Compound; Space group; System; Method; Remark; Result
CCHCH2CO* → CCHCHCO* + H* on Ru(0001); -; -; r2SCAN+rVV10//rev-vdW-DF2; the same calculation in rev-vdW-DF2 missed its lab check; activation energy from the adsorbed reactant 0.22 eV
thermal ALD of rhodium films on Rh(111) from Rh(CH2CHCH2)3, with NH3 as the second reactant; -; doses: 10 Pa for 2 s then 100 Pa for 10 s, with 5 s purges; a mean-field microkinetic model on RPBE//rev-vdW-DF2 (worse than guessing on published processes); "this model missed its lab check; the model has no sink for the precursor's carbon, so any that stays limits growth; no growth of Rh; that may be false, as this functional puts deposition too far uphill"; "net growth per cycle (GPC) of Rh at 100 °C 0.00 atoms/nm²; net growth per cycle (GPC) of Rh at 200 °C 0.00 atoms/nm²; net growth per cycle (GPC) of Rh at 300 °C 0.00 atoms/nm²; net growth per cycle (GPC) of Rh at 400 °C 0.00 atoms/nm²"
the reaction SiH2I* → SiH2* + I* on Si-terminated CoSi2(111); -; -; optB88-vdW//rev-vdW-DF2; not checked against measurements; reaction energy with each species adsorbed separately -0.30 eV
Ta; Im-3m; under a constant hydrostatic pressure of 4 GPa, in tension along [100], other stresses relaxed, stress and strain counted from the hydrostatic state; DFT (r2SCAN); -; "transverse strain perpendicular to the loading direction and to [010] at 1% tensile strain -0.4 %; transverse strain perpendicular to the loading direction and to [010] at 2.5% tensile strain -0.9 %; transverse strain perpendicular to the loading direction and to [010] at 5% tensile strain -1.8 %; transverse strain perpendicular to the loading direction and to [010] at 7.5% tensile strain -2.6 %; transverse strain perpendicular to the loading direction and to [010] at 10% tensile strain -3.4 %; transverse strain perpendicular to the loading direction and to [010] at 12.5% tensile strain -4.2 %"